Calculated properties

We ran DFT-r2SCAN on rhombohedral GdScO2 (space group R-3m) and found that its magnetization M is 0.00 μB/atom.

When tetragonal Al2GeTe (space group I-42d) is calculated with HSEsol, the magnetization M is 0.00 μB/atom.

When monoclinic tin disulfide (SnS2) (space group P2_1/c) is calculated with rev-vdW-DF2, the magnetization M is 0.00 μB/atom.

We ran DFT-r2SCAN on tetragonal Be15PbSi16As32 (space group I-4) and found that its magnetization M is 0.00 μB/atom.

When cadmium metagermanate ilmenite (space group R-3) is calculated with optB86b-vdW, the magnetization M is 0.00 μB/atom.

When tetragonal La2Cu2Ag (space group P4/mbm) is calculated with DFT-r2SCAN, the magnetization M is 0.00 μB/atom.

We ran DFT-r2SCAN on cubic Co3GaC (space group Pm-3m) and found that its magnetization M is 0.58 μB/atom.

We ran r²SCAN+rVV10 on zincblende cadmium telluride and found that its magnetization M is 0.00 μB/atom.

When triclinic Fe2GeO5 (space group P-1) is calculated with DFT-r2SCAN, the magnetization M is 0.00 μB/atom.

When monoclinic CdSe2O5 (space group C2/c) is calculated with r²SCAN+rVV10, the magnetization M is 0.00 μB/atom.

We ran DFT-r2SCAN on monoclinic Sr2Pt2Sn (space group C2/c) and found that its magnetization M is 0.00 μB/atom.

We ran DFT-r2SCAN on monoclinic HfB2O5 (space group P2_1/c) and found that its magnetization M is 0.00 μB/atom.

We ran DFT-r2SCAN on rhombohedral Ti8O13 (space group R-3) and found that its magnetization M is 0.00 μB/atom.

When rhombohedral In2HfBr6 (space group R-3) is calculated with r²SCAN+rVV10, the magnetization M is 0.00 μB/atom.

When rhombohedral MnTa4C2S4 (space group R-3m) is calculated with r²SCAN+rVV10 (remark: the magnetic order is undecided), the magnetization M is 0.00 μB/atom.

We ran DFT-r2SCAN on Ba3CaNb2O9 (space group P-3m1) and found that its magnetization M is 0.00 μB/atom.